Calculations on Znᵢ migration in carborundum in P6₃mc (4H, net charge 0) with HSE06 yield a migration barrier (within the (0 0 1) plane) of 0.85 eV.

With r²SCAN, we obtain for Nb migration by the vacancy mechanism in HfO2 (polar orthorhombic, on Hf's site, paired with a vacancy of Hf, charge -3) (remark: The r2SCAN search in the smaller supercell gave a path whose top lies 0.3 eV above this path's highest saddle in that same cell; this method missed its lab check) a migration barrier (along [0 0 1]) of 2.63 eV.